{"formula": "Al(CH3)3 adsorbed on Al-terminated Al3Ta(110) precovered with 17.2 Al per nm²", "case": "1.4 nm² cell", "xc": "rev-vdW-DF2", "Bader charge on the adsorbate (net) [e]": -0.15, "work-function difference between the surface with and without the adsorbate [eV]": 0.16, "largest harmonic frequency of the adsorbed species [cm^-1]": 2997}
{"formula": "V_As defect in the interface region of HfO2 on GaAs(110)", "case": "7.1 Å into the GaAs from interface 1, the upper (110) face of GaAs against HfO2, at a site bonded to 4 Ga", "xc": "DFT-HSE06", "remark": "one site in one model; one charge is only metastable; the defect moves or rebonds away from this site; this method missed its lab check", "trap energy ET − EV for the -1/-2 transition, with respect to the GaAs valence band [eV]": 1.31, "depth of the (-1/-2) level below the GaAs conduction band minimum [eV]": -0.06, "-1/-2 CTL referenced to the VBM of amorphous HfO2 [eV]": 4.71, "(-1/-2) charge transition level below the CBM of amorphous HfO2 [eV]": 0.84}
{"formula": "hafnium zirconate", "sg": "#7", "case": "oxygen vacancy complexed with hydrogen at an interstitial site, on the O site with 1 Hf + 2 Zr neighbours at a mean 2.11 Å, net spin 0 μB at charge -1 and 1 μB at charge -2, in a metastable form at charge -1", "xc": "DFT-HSE06", "remark": "such energies were too low in their lab check", "optical ionization energy (vertical) for electron detrapping from charge -2 [eV]": 1.55}
{"formula": "vitreous GeSe2", "case": "reaction Ge-Se + HF → Ge-F + H-Se of one molecule with one Ge-Se bond, mean over 3 typical bonds", "xc": "rev-vdW-DF2 on r2SCAN+rVV10 geometries", "remark": "the same calculation in r2SCAN+rVV10 missed its lab check on reaction energies; a learned potential made the glass; at some sites it includes a lasting rearrangement of the glass", "reaction energy ΔE referenced to the isolated molecule and the bare glass, negative if favorable [eV]": 0.32}
{"formula": "stack of two MoSSe monolayers with opposing dipoles (Se-Mo-S/S-Mo-Se) in the AbA BcB arrangement", "case": "at +2% biaxial strain, sites lettered from the bottom, anions in capitals", "xc": "r2SCAN+rVV10", "remark": "not checked against measurements", "valence-band maximum (VBM) at Γ vs. vacuum above the slab [eV]": -4.828, "contribution of layer 1 from the bottom to the valence band maximum [%]": 47, "contribution of layer 2 from the bottom to the valence band maximum [%]": 53, "energy of the conduction band bottom at K with the top-side vacuum level set to zero [eV]": -4.221, "wavefunction weight on layer 1 from the bottom at the conduction band edge Ec [%]": 100, "wavefunction weight on layer 2 from the bottom at the conduction band edge Ec [%]": 0.00}
{"formula": "a single Rh adatom on bare GaAs(110)", "xc": "HSE06//r2SCAN+rVV10", "remark": "the same calculation in r2SCAN+rVV10 missed its lab check on barriers; it lies within the top layers, so is no ordinary adatom; the saddle lies beneath the surface", "Ed (hopping, second easiest direction) [eV]": 1.310}
{"formula": "the reactant complex of the gas-phase protolysis WO(OH)2Cl2 + H2O → WO(OH)3Cl + HCl", "case": "singlet", "xc": "r2SCAN-D4//ωB97X-D3(BJ)", "remark": "not checked against measurements", "ΔH_298 with respect to the isolated reactants [kJ mol⁻¹]": -50.3}
{"formula": "amorphous Si2N2O with 1.7 NH2, 3.4 OH and 3.4 NH per nm²", "case": "etch step (*O)Si(OH)3 + H2O(g) + H2O(g) → *OH + H2O(g) + Si(OH)4(g) (H2O breaking the last Si-O back bond, with a second H2O as the proton's relay; once the site has reacted with 2 H2O), at the Si that starts bonded to O at 1.62, O at 1.63, O at 1.63 and O at 1.68 Å, whose 1.68 Å bond breaks, 1.18 nm² cell", "xc": "rev-vdW-DF2//r2SCAN+rVV10", "remark": "r2SCAN+rVV10 missed its lab check on barriers; a higher saddle may lie on the way; its edge-sharing tetrahedra may be unusually reactive; one patch of a glass that a learned potential made; one site of one small amorphous model; the saddle covers only a later part of the step; the surface is metastable, as it has a lower form", "reaction barrier measured from the adsorbed initial state [eV]": 1.35, "ΔETS vs. isolated reactants [eV]": -0.08}
{"formula": "bare Cu(111)", "case": "S atom (bonded to C and S, and to Cu of the surface; one of 2 alike) of intact adsorbed Me2S2, coverage 1.14 per nm²", "xc": "r2SCAN on r2SCAN+rVV10 geometries", "remark": "at best metastable, as a reacted form is lower", "S Bader charge (ground state) [e]": -0.02, "Bader charge on core-ionised S, counting the hole's positive charge [e]": -0.16, "number of electrons gained by the adsorbate on core-hole formation from Bader analysis, which overestimates the charge transfer": 0.94}
{"formula": "ZrO2", "sg": "P42/nmc", "case": "tetragonal structure, in tension along [100], other stresses relaxed", "xc": "DFT-r2SCAN", "remark": "this method missed its lab check; the functionals may not fail in the same way; in r2SCAN an instability sets in before the peak", "tensile σ_ideal (first true-stress peak) [GPa]": 28.0, "ideal strength to Young's modulus ratio": 0.119}
{"formula": "reaction CoCp(CO)2* → CoCp(CO)* + CO* on Co/Si-terminated CoSi(100) precovered with 2.6 N(CH3)2 per nm²", "case": "1.56 nm² cell", "xc": "rev-vdW-DF2", "remark": "this method missed its lab check on clean surfaces' barriers; no saddle, as the path falls straight to the products", "highest energy on the proposed pathway, relative to the vapour-phase reactant [eV]": -1.59}
{"formula": "ZrO2 in the antipolar Pbca structure with a cation-site Sn doping level of 6.25%", "case": "clamped to the polar phase's (001) plane at 0% biaxial strain, in its own lowest orientation, one quasi-random Zr30Sn2O64 cell", "xc": "DFT (LDA)", "remark": "not checked against measurements", "ΔE relative to the polar Pca2_1 film [meV per formula unit]": -12.1}
{"formula": "hydroxylated monoclinic HfO2(-111), with 2.3 terminal OH and 2.3 bridging OH per nm²", "case": "O atom (in C8H18HfO2; bonded to C and Hf, and to Hf of the surface) of the adsorbed product of the step O-H* + O-Hf(OtBu)3* → (O)2Hf(OtBu)2* + tBuOH (earlier: Hf(OtBu)4 binds at O-H and loses OtBu as tBuOH), coverage 0.76 per nm²", "xc": "HSE06 ΔSCF on r2SCAN+rVV10 geometries", "remark": "not checked against measurements; the product may have lower forms", "core-level O 1s binding-energy shift (relative to O bonded to C and Hf in gaseous Hf(OtBu)4) [eV]": -0.23}
{"formula": "cubic yttrium sesquioxide", "sg": "#206", "case": "copper substitutional on yttrium, on the Y site with 6 O neighbours at a mean 2.28 Å, net spin 2 μB at charge 0 and 1 μB at charge -1, in a metastable form at charge 0", "xc": "DD-r2SCAN + one-dimensional multiphonon theory with HSE06 coupling", "remark": "the host also self-traps holes; from an extrapolated curve; such values missed their lab check badly, and real capture can be far faster", "direct multiphonon hole capture cross-section at 300 K, charge state -1 [cm²]": 1.1e-15}
{"formula": "gaseous n-C4F9", "case": "name: nonafluorobutyl radical", "xc": "binary-encounter-Bethe (BEB) theory on G0W0 levels//ωB97X-D3(BJ)", "remark": "not checked against measurements", "kiz (Maxwellian, Te = 2 eV) [m³/s]": 4.8e-17, "kiz (Maxwellian, Te = 3 eV) [m³/s]": 6.4e-16, "kiz (Maxwellian, Te = 5 eV) [m³/s]": 7.1e-15, "kiz (Maxwellian, Te = 10 eV) [m³/s]": 6e-14}
{"formula": "the reactant complex of the gas-phase ligand exchange ZrHCl3 + BH3 → ZrH2Cl2 + BH2Cl", "case": "singlet", "xc": "ωB97X-D3(BJ)", "entropy change from the isolated reactants at 298 K and 1 bar [J/(mol K)]": -151.6, "Zr–B bond length (additional bond between the reactants) [angstrom]": 2.28, "Zr–B Mayer BO (additional inter-reactant bond)": 0.59, "Zr–H bond length (additional bond between the reactants) [angstrom]": 2.11, "Zr–H Mayer BO (additional inter-reactant bond)": 0.26, "H–B bond length (additional bond between the reactants) [angstrom]": 1.25}
{"formula": "clean (10-10)-oriented AlN surface", "case": "C atom (in C2H6N; bonded to 3 H and N; C-N 1.45 Å) of reacted HfCp(NMe2)3 (split into C9H17HfN2 (on Al and N) and C2H6N (on Al)), coverage 0.59 per nm²", "xc": "r2SCAN ΔSCF on r2SCAN+rVV10 geometries", "remark": "its lab check passed, but had no case like this; other products may be lower", "C 1s core ionization energy (relative to the vacuum level of the surface with no adsorbate, calibrated using one experimental peak) [eV]": 289.94}
{"formula": "single Mo impurity atom in glassy SiOₓ with x = 1.75", "case": "mean over cells' lowest sites", "xc": "HSE06 on r2SCAN geometries", "remark": "not checked against measurements; the glass is a bond-switching model; inside a band", "ε(+3/+2) − Ev [eV]": -0.75}
{"formula": "reactant adduct in the vapor-phase protolysis step W(CH3O)2Br3 + CH3OH → W(CH3O)3Br2 + HBr", "case": "doublet", "xc": "ωB97X-D3(BJ)", "entropy change from the isolated reactants at 298 K and 1 bar [J/(mol K)]": -172.5, "Hirshfeld partial charge summed over the first reactant's atoms [e]": -0.22, "integrated spin density on the atoms of reactant 1": 0.98}
{"formula": "amorphous multicomponent oxide with In, Ga and Zn cations in a mole ratio of 3:1:1", "case": "O atom (bonded to 2 In and 2 Zn at 1.97 to 2.14 Å), defect-free, quenched sample 6", "xc": "LAK on r2SCAN geometries", "remark": "such values missed their lab check; a learned potential made the glass", "¹⁷O C_Q [MHz]": 3.01}
{"formula": "the reaction Al(N(CH3)2)I* → Al(N(CH3)2)* + I* on Al/Cu-terminated θ-CuAl2(101)", "xc": "optB88-vdW//rev-vdW-DF2", "remark": "the same calculation in rev-vdW-DF2 missed its lab check; the surface itself rearranges", "ETS − EIS, with the adsorbed reactant as initial state [eV]": 0.37}
{"formula": "product complex of the gas-phase silylation Cu(iPr-amd) + SiH2Cl2 → Cu(SiHCl2) + HiPr-amd", "case": "singlet; HiPr-amd: N,N'-diisopropylacetamidine, iPr-amd: N,N'-diisopropylacetamidinate", "xc": "ωB97X-D3(BJ)", "entropy change from the isolated reactants at 298 K and 1 bar [J/(mol K)]": -170.6, "Hirshfeld partial charge summed over the first reactant's atoms [e]": 0.31}
{"formula": "amorphous ternary oxide containing indium and gallium in a mole ratio of 1 to 2", "case": "O atom (bonded to 3 Ga; 2.98 Å from the defect) at interstitial H (charge +1; as a hydroxyl; nearest metals Ga at 2.5 Å, Ga at 2.6 Å, Ga at 2.8 Å, Ga at 2.9 Å and In at 3.1 Å)", "xc": "HSE06 on r2SCAN geometries", "remark": "such values missed their lab check; a learned potential made the glass; includes a lasting rearrangement of the glass", "¹⁷O C_Q [MHz]": 5.35}
{"formula": "N in fcc Ir: grain-boundary diffusion, Σ9 (221)[1-10] symmetric tilt", "xc": "DFT-r2SCAN", "remark": "this method missed its lab check", "energy penalty for substitutional occupancy by N relative to its most stable state there [eV]": 0.35, "energy of the N interstitial relative to the lowest-energy N configuration there [eV]": 0.00}